formula	space group	functional	modulus of rigidity (G) [GPa]	Young's modulus [GPa]
N2 Th1 Ti1	Pmmn	DFT (r2SCAN)	122	308